ordered Zr0.5Ti0.5SnTe4 in Cm, monoclinic
functional: r2SCAN+rVV10
volume: 31.3 Å³/atom

ordered Sn0.25Si0.5Ge0.25Se2 in C2, monoclinic
functional: MACE-MPA-0 (machine-learned potential)
volume: 29.3 Å³/atom

SrRh2Ga2 in Fddd, orthorhombic
functional: PBEsol
volume: 20.0 Å³/atom

SrPdNiSb2 in P4/nmm, tetragonal
functional: r2SCAN
volume: 22.2 Å³/atom

Ni2Cu3AlIn4 in Cm, monoclinic
functional: MACE-MPA-0 (machine-learned potential)
volume: 16.4 Å³/atom

PtCoRh4Al6 in Amm2, orthorhombic
functional: PBEsol
volume: 13.1 Å³/atom

HgGa2Se2 in C2/m
functional: LDA
volume: 25.0 Å³/atom

Ca3Zn in Pnma
functional: r2SCAN
volume: 34.4 Å³/atom

ordered GaP0.25As0.5Sb0.25 in I-4, tetragonal
functional: optB88-vdW
volume: 24.9 Å³/atom

zinc metastannate (ZnSnO3) in R3m, rhombohedral
functional: rev-vdW-DF2
volume: 12.8 Å³/atom

Hf2TaIr5 in Pbam
functional: SevenNet-0 (machine-learned potential)
volume: 16.2 Å³/atom

Hf3Nb3SnSi in R-3
functional: r2SCAN
volume: 19.0 Å³/atom

WSnS4 in Cm, monoclinic
functional: r2SCAN+rVV10
volume: 20.9 Å³/atom

K2NaIrH6 in Fm-3m
functional: r2SCAN
volume: 12.9 Å³/atom

RuCoGa2 in Fm-3m
functional: r2SCAN
volume: 12.6 Å³/atom

Pd5Ag2Au in Cmmm, orthorhombic
functional: r2SCAN
volume: 15.8 Å³/atom